{"formula": "InAlPAs", "sg": "#160", "xc": "GFN1-xTB (tight binding)", "mean atomic volume [Å^3/atom]": 23.7}
{"formula": "W₂GaC", "sg": "#194", "xc": "PET-OMat-S (machine-learned potential)", "remark": "without LO-TO splitting", "top zone-centre optical mode [cm⁻¹]": 596}
{"formula": "Mo₂SiGe", "sg": "#47", "xc": "TPSS", "calculated band gap Eg [eV]": 0.00}
{"formula": "MgO (magnesium oxide)", "case": "uniaxial [111] strain of +1.5%", "xc": "WC", "ΔE vs. the undeformed cell [meV per atom]": 2.149, "uniaxial stress (+ tensile, − compressive) [GPa]": 4.945}
{"formula": "zinc-blende aluminum phosphide", "case": "+1.5% biaxial strain parallel to (111)", "xc": "PBEsol", "mean atomic volume [Å^3/atom]": 20.9}
{"formula": "F (fluorine)", "sg": "#176", "case": "at 4 GPa", "xc": "CHGNet 0.3.0+D3(BJ) (machine-learned potential)", "remark": "doubtful: it relaxed to a cell whose proportions differ from the given one's by over 8%", "minimum optical phonon frequency ω_min at the Γ point (imaginary modes negative) [cm⁻¹]": 46.06}
{"formula": "AlB5P5As", "sg": "Pm", "xc": "HSE06", "remark": "doubtful: it includes the strain energy of another functional's geometry", "formation energy [eV atom⁻¹]": -0.26}
{"formula": "In2Ga2S3Te", "sg": "P3m1", "xc": "LAK", "remark": "doubtful: it includes the strain energy of another functional's geometry", "formation energy [eV atom⁻¹]": -0.68}
{"formula": "Fe₃Ni₅", "sg": "#10", "xc": "PBEsol", "incompressibility [GPa]": 219}
{"formula": "RbSeO₄", "sg": "#2", "xc": "PBEsol", "mean atomic volume [Å^3/atom]": 18.9}
{"formula": "TiMo₃S₆Te₂", "sg": "#156", "case": "lattice fixed to that of ZrMo₃S₆Te₂", "xc": "HSE06+D3(BJ)", "calculated band gap Eg [eV]": 0.00}
{"formula": "Pt₅S₃Se₅Te₂", "sg": "#156", "case": "at 8 GPa", "xc": "r²SCAN+rVV10", "D(E) averaged from about 0.4 eV below to about 0.4 eV above EF [states/eV per atom]": 0.260}
{"formula": "Nb2Ti2CN3", "sg": "Pm", "xc": "r²SCAN+D3(BJ)-ATM", "D(E) averaged from about 0.2 eV below to about 0.2 eV above EF [states/eV per atom]": 0.640}
{"formula": "BaMgAg", "sg": "#129", "xc": "HSE12s", "mean atomic volume [Å^3/atom]": 33.2}
{"formula": "Al₅GaTe₆", "sg": "#8", "xc": "r²SCAN+D3(BJ)", "mean bond length at the Ga site for 4-fold coordination [angstrom]": 2.631, "mean bond length at the Al site for 4-fold coordination [angstrom]": 2.636}
{"formula": "NbVMo₂", "sg": "#123", "xc": "PBEsol", "elastic stiffness coefficient c13 [GPa]": 149.6, "elastic stiffness coefficient c33 [GPa]": 400.6, "elastic stiffness coefficient c44 [GPa]": 63.70, "direction-averaged Drude plasma frequency [eV]": 8.086, "basal-plane Drude plasma energy ħω_p [eV]": 8.044, "intraband plasma energy for polarisation parallel to the c axis [eV]": 8.169}
{"formula": "PbCd₂SeTe₂", "sg": "#8", "xc": "HSE06", "calculated smallest valence-to-conduction band gap at the same k-point [eV]": 2.057}
{"formula": "Ni2B", "sg": "I4/mcm", "case": "+2% biaxial strain in the (001) plane, other dimensions held", "xc": "r2SCAN", "mean NN distance [angstrom]": 2.132, "shortest B nearest-neighbour distance [angstrom]": 2.107, "distance from B to its farthest first-shell neighbor [angstrom]": 2.145}
{"formula": "RbKCsTiOF5", "sg": "Imm2", "xc": "r2SCAN", "formation energy [eV atom⁻¹]": -3.20}
{"formula": "PdAu2In4", "sg": "R-3m", "xc": "r2SCAN", "remark": "without LO-TO splitting", "top zone-centre optical mode [cm⁻¹]": 176}
{"formula": "Al₄SiC₄", "sg": "#186", "case": "-1.5% biaxial strain parallel to (0001)", "xc": "PBEsol", "remark": "without LO-TO splitting", "top zone-centre optical mode [cm⁻¹]": 885}
{"formula": "Mo₂RuRh₃Si₂", "sg": "#107", "case": "uniaxial [110] strain of -2.4%", "xc": "HSE06", "D(E) averaged from about 0.2 eV below to about 0.2 eV above EF [states/eV per atom]": 0.292}
{"formula": "BaPt₄Ga", "sg": "#216", "xc": "PBEsol", "formation energy [eV atom⁻¹]": -0.47}
{"formula": "Li₃PSe₃S", "sg": "#8", "xc": "RS-DDH", "calculated smallest valence-to-conduction band gap at the same k-point [eV]": 3.694}
{"formula": "ScInN2", "sg": "P4/nmm", "xc": "LDA", "remark": "doubtful: it includes the strain energy of another functional's geometry", "formation energy [eV atom⁻¹]": -1.13}
{"formula": "KLi₂Sb", "sg": "#160", "xc": "PET-OMat-S (machine-learned potential)", "incompressibility [GPa]": 16}
{"formula": "Hf₂Ti₃Mn", "sg": "#166", "xc": "SCAN", "mean atomic volume [Å^3/atom]": 17.0}
{"formula": "Sr4Sb2O", "sg": "I4mm", "case": "+1% uniaxial strain along [001]", "xc": "PBEsol", "remark": "doubtful", "static relative permittivity": 21.4}
{"formula": "BaCaMo₄O₈", "sg": "#38", "case": "uniaxial [001] strain of +3.6%", "xc": "PET-OMat-S (machine-learned potential)", "remark": "doubtful: it relaxed to a cell whose proportions differ from the given one's by over 8%", "minimum optical phonon frequency ω_min at the Γ point (imaginary modes negative) [cm⁻¹]": 63.84}
{"formula": "TiPt₂S₃Se₃", "sg": "#8", "case": "-0.75% biaxial strain parallel to (001)", "xc": "LDA", "calculated band gap Eg [eV]": 0.38}
{"formula": "orthorhombic perovskite strontium zirconate", "sg": "#62", "case": "applied [010]–[100] shear of +6.75%", "xc": "r2SCAN", "minimum optical phonon frequency ω_min at the Γ point (imaginary modes negative) [cm⁻¹]": 78.25, "average electronic part of the relative permittivity": 4.261, "static refractive index n(0) averaged over directions": 2.064}
{"formula": "Li3GdAs2", "sg": "P-3m1", "xc": "PET-OMat-S (machine-learned potential)", "remark": "without LO-TO splitting", "top zone-centre optical mode [cm⁻¹]": 432}